First-principles data

[DFT-PBEsol] scheelite-type SrWO4, neutral V_Sr defect, simulation box of 24 atoms: M_tot per cell = 2 μ_B, highest spin magnetic moment among all atomic sites = 0.158 μ_B
[DFT-PBE] ordered Ge1.5Si1.5N4 (Pm, #6), Al_Si defect (site 2 of 3), sublattice concentration 1/6 (remark: doubtful: the moment doesn't fit the electron count, so bands are partly filled on this k-mesh): M_tot per cell = 0.716 μ_B, highest spin magnetic moment among all atomic sites = 0.137 μ_B
[optB86b-vdW] Ga4TeSeS2 (P3m1, #156), neutral V_Ga defect (site 3 of 4), simulation box of 32 atoms (remark: doubtful: the moment doesn't fit the electron count, so bands are partly filled on this k-mesh): M_tot per cell = 0.564 μ_B, highest spin magnetic moment among all atomic sites = 0.038 μ_B
[DFT-PBE] WMoSeTe3 (P3m1, #156), neutral W_Se defect, simulation box of 24 atoms (remark: doubtful): M_tot per cell = 0.147 μ_B, highest spin magnetic moment among all atomic sites = 0.049 μ_B
[DFT (LDA)] In5Al2N7 (C2, #5), neutral V_Al defect, simulation box of 28 atoms: M_tot per cell = 3 μ_B, highest spin magnetic moment among all atomic sites = 0.732 μ_B
[RPBE] KNaSe (F-43m, #216), Sr_K defect, x_Sr = 25% (remark: doubtful): M_tot per cell = 0.481 μ_B, highest spin magnetic moment among all atomic sites = 0.145 μ_B
[DFT-PBEsol] Mg2InAl3O8 (R-3m), neutral Al vacancy, 28-atom cell: M_tot per cell = 3.001 μ_B, highest spin magnetic moment among all atomic sites = 0.462 μ_B
[PBEsol+U] ordered Mg0.4Zn0.6O (R3m, #160), N_O defect (site 4 of 5), x_N = 20% (remark: doubtful): M_tot per cell = 0.169 μ_B, highest spin magnetic moment among all atomic sites = 0.096 μ_B
[rSCAN] AlP (Imm2, #44), neutral V_P defect, (110)-oriented, in-plane biaxial strain of -1%, supercell size 32 atoms: M_tot per cell = 1 μ_B, highest spin magnetic moment among all atomic sites = 0.098 μ_B
[DFT-PBEsol] ordered In0.5Ga0.5P (P3m1, #156), neutral V_In defect, simulation box of 36 atoms (remark: doubtful): M_tot per cell = 0.250 μ_B, highest spin magnetic moment among all atomic sites = 0.052 μ_B
[DFT (r2SCAN)] BaSrTi2O6 (R3m), neutral Ti vacancy (site 2 of 2), 30-atom cell: M_tot per cell = 4 μ_B, highest spin magnetic moment among all atomic sites = 0.863 μ_B
[DFT-PBE] Cd2Zn2SiGeS8 (C2/m, #12), Sb_Ge defect, sublattice concentration 1/4 (remark: doubtful: the moment doesn't fit the electron count, so bands are partly filled on this k-mesh): M_tot per cell = 0.750 μ_B, highest spin magnetic moment among all atomic sites = 0.091 μ_B
[DFT-PBEsol] Ba2PCl (R-3m, #166), O_Cl defect, x_O = 25%: M_tot per cell = 1 μ_B
[DFT (LDA)] La3YO6 (P3m1), As substituting for O (site 4 of 6), 1 in 18: M_tot per cell = 1 μ_B, highest spin magnetic moment among all atomic sites = 0.598 μ_B
[HSEsol] WMoSe2Te2 (P-6m2, #187), Sb_Mo defect, sublattice concentration 1/4 (remark: doubtful): M_tot per cell = 0.500 μ_B, highest spin magnetic moment among all atomic sites = 0.149 μ_B
[SCAN] Ta3NbN4O4 (Cm), C substituting for N (next to 1 Nb and 1 Ta), 25% C: M_tot per cell = 1 μ_B, highest spin magnetic moment among all atomic sites = 0.330 μ_B
[DFT (r2SCAN)] antifluorite Li2S (Fm-3m), Cd substituting for Li, 1 in 32: M_tot per cell = 1 μ_B, highest spin magnetic moment among all atomic sites = 0.194 μ_B
[DFT-PBE] MgZnSi2O6 (R3), Ga substituting for Si (site 2 of 2), 7.14% Ga: M_tot per cell = 0.999 μ_B, highest spin magnetic moment among all atomic sites = 0.066 μ_B
[revTPSS] ordered Sn0.5Si0.5O2 (P-42_1m, #113), Nb_Sn defect, sublattice concentration 1/4: M_tot per cell = 1 μ_B, highest spin magnetic moment among all atomic sites = 0.748 μ_B
[DFT-PBEsol] Rb2SiF6 (Fm-3m, #225), O_F defect, sublattice concentration 1/24: M_tot per cell = 1 μ_B, highest spin magnetic moment among all atomic sites = 0.656 μ_B
[r²SCAN+rVV10] Ba2CaWO6 (I4/m), K substituting for Ba, 1 in 6: M_tot per cell = 0.998 μ_B, highest spin magnetic moment among all atomic sites = 0.108 μ_B
[PBE+D3] Sn3GeSi2N8 (Imm2, #44), neutral V_N defect (next to 1 Ge, 1 Si and 2 Sn), simulation box of 28 atoms (remark: doubtful): M_tot per cell = 0.321 μ_B, highest spin magnetic moment among all atomic sites = 0.056 μ_B
[PW91] Zn2SSe (P3m1), Cu substituting for Zn (next to 3 S and 1 Se), under +3% of biaxial strain in the (0001) plane, 1 in 18 (remark: doubtful): M_tot per cell = 0.299 μ_B, highest spin magnetic moment among all atomic sites = 0.123 μ_B
[optB88-vdW] ordered SnBr0.5I1.5 (P3m1, #156), neutral V_Sn defect (next to 6 I), simulation box of 24 atoms (remark: doubtful: the moment doesn't fit the electron count, so bands are partly filled on this k-mesh): M_tot per cell = 0.667 μ_B, highest spin magnetic moment among all atomic sites = 0.044 μ_B